First-principles data

Task: estimate the HSE06 ΔSCF on r2SCAN+rVV10 geometries result for a Cl atom (bonded to Al; accepting 2 H bonds from N) of intact adsorbed AlMe2Cl on β-Si3N4(0001) with 6.0 NH2 and 6.0 NH per nm² (coverage 0.67 per nm²) (remark: its lab check passed, but had no case like this).
Answer: Cl 2p3/2 XPS binding energy referred to the vacuum level of the surface before adsorption and calibrated to a single measured peak 202.55 eV

Task: estimate the PBEsol ΔSCF on r2SCAN+rVV10 geometries result for a Cl atom (bonded to Si; Cl-Si 2.21 Å; one of 2 alike) of intact adsorbed Si2Cl6 on Al2O3 (amorphous, 7.2 surface OH per nm²) (adsorbed at a surface density of 0.90 × 10¹⁴ per cm²) (remark: its lab check passed, but had no case like this; one small patch, and a learned potential made the glass; the surface is metastable, as it has a lower form; a bond of the surface opens).
Answer: Cl 2p3/2 XPS binding energy referred to the vacuum level of the surface before adsorption and calibrated to a single measured peak 203.81 eV

Task: estimate the PBEsol ΔSCF on r2SCAN+rVV10 geometries result for a Cl atom (in Cl2MoO; bonded to Mo, and to Ru of the surface) of the adsorbed product of the step MoO2Cl2 → MoOCl2* + O* on adsorbate-free Ru(0001) (adsorbed at a surface density of 0.99 × 10¹⁴ per cm²) (remark: its lab check passed, but had no case like this; the product may have lower forms).
Answer: chlorine 2p3/2 electron binding energy below the Fermi level after calibration against a single experimental peak 198.92 eV

Q: What does r2SCAN ΔSCF on r2SCAN+rVV10 geometries give for a Cl atom (in ClMoO2; bonded to Mo) of the adsorbed product of the step MoO2Cl2 → MoO2Cl* + Cl* on bare Ge(100), with buckled dimers (p(2×2)) (coverage 0.78 per nm²) (remark: its lab check passed, but had no case like this; the product may have lower forms; less sure, as electrons probably drifted into a level that the hole pulls down)?
A: The Cl 2p3/2 XPS binding energy referred to the vacuum level of the surface before adsorption and calibrated to a single measured peak is 203.47 eV.

Q: What does PBEsol ΔSCF on r2SCAN+rVV10 geometries give for a Cl atom (bonded to Ta; Cl-Ta 2.32 Å; one of 4 alike) of intact adsorbed TaCl5 on Si(100)-(2×1), with one H on each dimer atom (coverage 0.85 per nm²) (remark: its lab check passed, but had no case like this)?
A: The Cl 2p3/2 XPS binding energy referred to the vacuum level of the surface before adsorption and calibrated to a single measured peak is 203.80 eV.

Task: estimate the r2SCAN ΔSCF on r2SCAN+rVV10 geometries result for a Cl atom (bonded to Zr) of intact adsorbed ZrCl4 on hydroxylated monoclinic HfO2(-111) surface (2.3 terminal OH/nm², 2.3 bridging OH/nm²) (adsorbed at a surface density of 0.76 × 10¹⁴ per cm²) (remark: its lab check passed, but had no case like this; at best metastable, as a reacted form is lower; a bond of the surface opens).
Answer: Cl 2p3/2 XPS binding energy referred to the vacuum level of the surface before adsorption and calibrated to a single measured peak 203.34 eV

Q: What does PBEsol ΔSCF on r2SCAN+rVV10 geometries give for a Cl atom (bonded to 3 Mo of the surface; one of 3 alike) of the adsorbed product of the step MoCl3* → MoCl2* + Cl* (earlier: MoCl5 dissociates at its bond to Cl, then the fragment gives Cl to the face) on bare Mo(110) (coverage 0.89 per nm²) (remark: its lab check passed, but had no case like this; the product may have lower forms)?
A: The chlorine 2p3/2 electron binding energy below the Fermi level after calibration against a single experimental peak is 199.40 eV.

Task: estimate the HSE06 ΔSCF on r2SCAN+rVV10 geometries result for a Cl atom (bonded to Zr of the surface; accepting an H bond from O) of reacted Si(nPr)Cl3 (split into C3H7Cl2Si (on O and Zr) and Cl (on Zr)) on hydroxylated (-111) surface of monoclinic ZrO2 with 4.5 bridging OH groups per nm² (adsorbed at a surface density of 0.75 × 10¹⁴ per cm²) (remark: its lab check passed, but had no case like this; other products may be lower).
Answer: Cl 2p3/2 XPS binding energy referred to the vacuum level of the surface before adsorption and calibrated to a single measured peak 202.29 eV